Calculations on one impact of a neutral 50 eV Ar atom on a-SiO<sub>2</sub> with 2.1 OSiMe3 nm⁻² and 2.1 OH nm⁻² (0° incidence, line of flight 1.65 Å from H located 1.5 Å above the top and 0.92 Å from O located 1.2 Å under the top, surface temperature 0 K) with r²SCAN molecular dynamics (remark: the total energy wasn't well conserved; one trajectory, not a mean; a learned potential made the glass) yield a greatest recoil energy of any of the slab's O atoms of 13.46 eV, a greatest recoil energy of any of the slab's Si atoms of 4.11 eV, a greatest recoil energy of any of the slab's H atoms of 1.03 eV and a greatest recoil energy of any of the slab's C atoms of 2.63 eV.
Calculations on gaseous NiC16H40O8Sb2, the monomer of Ni2(C8H20O4Sb)4 (from the P-1 polymorph, 1 formula unit per primitive cell) with rev-vdW-DF2 yield a dipole moment of 2.23 D.
Calculations on the reaction Ru(CH2CHCHCH2)(PhEt)(g) + 9 H2(g) → Ru(s) + 7/2 C2H4(g) + 5 CH4(g) (PhEt: ethylbenzene) with ωB97M-V with measured sublimation enthalpies (remark: this method missed its lab check) yield a reaction enthalpy at 298 K of -4.80 eV.
Calculations on the reaction H2O(g) → O(surface) + H2(g) on H-terminated Ge(100)-(2×1) (one H on each dimer atom) after adsorption of 3.1 O per nm² (cell area 1.28 nm²) with RPBE//r²SCAN+rVV10 (remark: r2SCAN+rVV10 missed its lab check on metals; a rebuilt layer, which a real surface needn't reach) yield a mean reaction energy (from zero up to this coverage) of 0.01 eV.
With r²SCAN ΔSCF on HSE06 geometries, we obtain for a C atom (bonded to 1 C at 1.69 Å and 3 Si at 1.91 to 1.96 Å; bonded to the added C; 6.4 Å into the 4H-SiC from the interface at the Si face (0001) of 4H-SiC) at C on Si's site (charge 0; 5.8 Å into the 4H-SiC from the interface at the Si face (0001) of 4H-SiC) in a stack of SiO<sub>2</sub> on 4H-SiC(0001) and (000-1) (remark: atoms' shifts narrowly missed their lab check; one small model of the interface) a core-level C 1s binding-energy shift (relative to the mean line inside the 4H-SiC without the defect) of 0.62 eV.
With LAK on r²SCAN geometries, we obtain for an In atom (bonded to 6 O at 2.10 to 2.32 Å) in a-In<sub>2</sub>O<sub>3</sub> (defect-free, melt-quenched sample 5) (remark: such values missed their lab check, which had only other elements; a learned potential made the glass) a quadrupole coupling C_Q of ¹¹⁵In of -131 MHz.
Calculations on an N vacancy with added H near the Al<sub>2</sub>O<sub>3</sub>/Al<sub>0.25</sub>Ga<sub>0.75</sub>N(0001) interface (distance from interface 1 1.5 Å, within Al<sub>0.25</sub>Ga<sub>0.75</sub>N, (0001) Ga-face in contact with Al<sub>2</sub>O<sub>3</sub>) with TASK (remark: one site in one model; the passivant doesn't stay bonded at the defect; includes a wider rearrangement of the stack; its depth differs with its charge; the same calculation in HSE06 missed its lab check) yield a transition level above valence band of Al0.25Ga0.75N (+4/+2) of 1.75 eV and a transition level above valence band of Al0.25Ga0.75N (+2/0) of 1.95 eV.
Calculations on Pd on Al's site in V2AlC (P63/mmc) with r2SCAN meta-GGA (remark: not checked against measurements) yield a solution energy (against bulk Pd and bulk Al) of 0.29 eV.
With r²SCAN on HSE06 geometries, we obtain for the Tc<sub>Ti</sub> defect in rutile TiO<sub>2</sub> (P4<sub>2</sub>/mnm) (charge state +2, total spin 1/2, approximate point group C2) a net spin on all the O atoms of 0.15 electrons, a net spin on all the Tc atoms of 0.77 electrons and a net spin on all the Ti atoms of 0.08 electrons.
Calculations on a single Si adatom on Fe(100) with transition-state theory on RPBE (remark: the same calculation in r2SCAN+rVV10 missed its lab check on barriers) yield a rate per path of hopping in the easiest direction (25 °C) of 0.00054 s⁻¹, a rate per path of hopping in the easiest direction (100 °C) of 0.91 s⁻¹, a rate per path of hopping in the easiest direction (250 °C) of 4300 s⁻¹ and a rate per path of hopping in the easiest direction (400 °C) of 470000 s⁻¹.
Calculations on the product complex of the gas-phase abstraction Pt(CH3)3Cp + O → Pt(CH2)(CH3)2Cp + OH (triplet multiplicity) with ωB97X-D3(BJ) yield an entropy at 298 K and 1 bar relative to the separated reactants of -113.1 J/(mol K), a total Hirshfeld charge on the first reactant's atoms of 0.20 e and a net spin population on the first reactant's atoms of 1.02.
With harmonic transition-state theory on RPBE//rev-vdW-DF2, we obtain for Al(C<sub>2</sub>H<sub>5</sub>)<sub>2</sub>(dmap)* → Al(C<sub>2</sub>H<sub>5</sub>)<sub>2</sub>* + dmap* on the Al-terminated Ni<sub>2</sub>Al<sub>3</sub>(10-11) surface (dmap: 1-dimethylamino-2-propoxide) a log10 of the forward rate constant in s⁻¹ (200 °C) of 10.1, a log10 of the forward rate constant in s⁻¹ (300 °C) of 10.7, a log10 of the forward rate constant in s⁻¹ (400 °C) of 11.1, a log10 of the backward rate constant in s⁻¹ (300 °C, per site at unit coverages) of 7.2 and a log10 of the reaction probability per collision from the gas (300 °C) of -5.7.
With HSE06 ΔSCF on r²SCAN+rVV10 geometries, we obtain for a C atom (bonded to O and Co, and to N of the surface) of intact adsorbed CoCp(CO)2 on clean AlN(10-10) slab (θ = 1.08 nm⁻²) (remark: not checked against measurements; less sure, as electrons probably drifted into a level that the hole pulls down) a core-level C 1s binding-energy shift (relative to C bonded to O and Co in gaseous CoCp(CO)2) of -0.84 eV.
With PBE0-D3(BJ)/SMD//B3LYP-D4, we obtain for Si–O bond rupture on acid hydrolysis of Si(OH)<sub>3</sub>-OH with H<sub>3</sub>O⁺ in aqueous medium (associative attack at 1 molar etchant, with 4 more water molecules included explicitly) (remark: this method missed its lab check; probably too high, as the hydronium must stay beside the bond) a Gibbs energy barrier at 25 °C (largest rise from the reactants or any minimum reached first) of 67.4 kJ/mol and a log10 of the Eyring rate per bond in s⁻¹ (25 °C, 1 mol/L of etchant) of 1.0.
With r²SCAN molecular dynamics, we obtain for the recoil ejection of HfBr from the surface of HfO<sub>2</sub>(-111) in its monoclinic phase, terminated by 2.3 terminal and 2.3 bridging OH per square nanometre, with OH then replaced by Br at a density of 3.1 per square nanometre (outward-normal kick to the whole HfBr group incl. shared ligands, 5 Hf-O, 1 Hf-Br and 1 Br-Hf bonds to the surface, Hf 2.05 Å below the highest atom, 1.31 nm² cell, 0 K, one trajectory, 23.82 eV recoil) an angle of its flight from the normal (as the HfBr2O comes clear) of 47 degrees, a kinetic energy of its lateral motion (as the HfBr2O comes clear) of 1.36 eV, a kinetic energy of its rotation and vibration (as the HfBr2O comes clear) of 3.45 eV, a kinetic energy of the slab (as the HfBr2O comes clear) of 4.33 eV and a largest displacement in the slab (as the HfBr2O comes clear) of 1.10 Å.
Calculations on P_In near the pseudomorphic In<sub>0.5</sub>Ga<sub>0.5</sub>As/InP(001) heterointerface (interface 1, 3.8 Å into InP, 4×P coordination) with HSE06 hybrid DFT (remark: one site in one model; one charge is only metastable; this method missed its lab check; includes rebonding) yield a vertical level above valence band of In0.5Ga0.5As (charge -1 to 0) of 0.85 eV, a relaxation energy after the vertical transition (charge -1 to 0) of 0.41 eV and a mass-weighted displacement ΔQ between the charge states (0/-1) of 10.4 amu^½ Å.
With r²SCAN-D4/SMD//B3LYP-D4, we obtain for the aqueous cleavage of the Si-O bond of Si(CH=CH2)(CH3)2-OSiH3 (a cluster model of a silylated oxide or low-k film) by HF (associative attack at 1 molar etchant, with 3 more water molecules included explicitly) (remark: this method missed its lab check) a Gibbs energy barrier at 25 °C (largest rise from the reactants or any minimum reached first) of 93.6 kJ/mol and a log10 of the Eyring rate per bond in s⁻¹ (25 °C, 1 mol/L of etchant) of -3.6.
With one-shot HSE06 on r²SCAN+rVV10 orbitals and geometries, we obtain for an isolated slab of 6 cation layers cleaved from bulk rutile GeO<sub>2</sub> (P42/mnm) along the (101) plane (double-sided adsorption, 6 H<sub>2</sub>O per side per (2×1) cell of 46 Å²) (remark: not checked against measurements) an energy relative to the bulk rutile (P42/mnm) phase and free H2O at 0 K of -147.4 meV per cation.
With r²SCAN + T-matrix and Boltzmann transport, we obtain for Rh on Si's site in diamond cubic Si (Fd-3m) (neutral, 1 unpaired electron, 1e20 defects/cm³) (remark: this method missed its lab check; leaves out scattering by the defect's spin or reorientation; rough, as its electronic state depends on the k-points) a lattice thermal conductivity at 300 K (free paths limited by boundaries to 20 nm) of 12.4 W/(m K), a lattice thermal conductivity at 300 K (free paths limited by boundaries to 100 nm) of 21.9 W/(m K) and a lattice thermal conductivity at 300 K (free paths limited by boundaries to 1000 nm) of 29.6 W/(m K).
Calculations on the formation of ZrCl<sub>3</sub> and GeH<sub>3</sub>Cl from ZrCl<sub>4</sub> and GeH<sub>3</sub> via gas-phase abstraction with ωB97M-V//ωB97X-D3(BJ) (remark: this method missed its lab check on transition metals' reaction enthalpies) yield a reaction enthalpy at 298 K of 62.8 kJ/mol, a Gibbs energy of reaction at 100 °C and 1 bar of 57.9 kJ/mol, a Gibbs energy of reaction at 200 °C and 1 bar of 56.7 kJ/mol, a Gibbs energy of reaction at 300 °C and 1 bar of 55.6 kJ/mol and a Gibbs energy of reaction at 400 °C and 1 bar of 54.6 kJ/mol.
Calculations on Al(C<sub>2</sub>H<sub>5</sub>)<sub>3</sub>* → Al(C<sub>2</sub>H<sub>5</sub>)<sub>2</sub>* + C<sub>2</sub>H<sub>5</sub>* on Al/Co-terminated CoAl(110) with harmonic transition-state theory on RPBE//rev-vdW-DF2 (remark: no saddle, as the path falls straight to the products) yield a log10 of the forward rate constant in s⁻¹ (200 °C) of 10.0, a log10 of the forward rate constant in s⁻¹ (300 °C) of 10.4, a log10 of the forward rate constant in s⁻¹ (400 °C) of 10.7, a log10 of the backward rate constant in s⁻¹ (300 °C, per site at unit coverages) of 6.5 and a log10 of the reaction probability per collision from the gas (300 °C) of -6.3.
Calculations on the recoil ejection of O from the surface of initially bare cubic TaN(100), then modified (added O: 2.6 per nm²) (kick along the outward normal to the O atom, which has 1 O-Ta bond to the surface and is outermost, 0.77 nm² cell at 0 K) with r²SCAN molecular dynamics (remark: not checked against measurements; r2SCAN probably overstates the slab's magnetism) yield an outward kinetic energy left to the O once it has escaped (estimated after a recoil of 9.244 eV) of 0.31 eV and an outward kinetic energy left to the O once it has escaped (estimated after a recoil of 12.38 eV) of 3.53 eV.
With r2SCAN meta-GGA, we obtain for a free-standing 0.8 nm diameter [110] nanowire of Pt2Si (I4/mmm) (18 atoms per repeat, as Pt12Si6) (remark: this method missed its lab check on elements' work functions; counted from a Fermi level inside its gap) a work function of 4.97 eV.
Calculations on Ar trapped at a vacancy of Ti in Ti2N (P42/mnm) (Ar next to 4 N and 5 Ti) with r2SCAN meta-GGA (remark: not checked against measurements) yield a binding energy of interstitial Ar to the vacancy (positive if they attract, without zero-point energy) of 3.69 eV and a binding energy of interstitial Ar to the vacancy (positive if they attract, with zero-point energy) of 3.69 eV.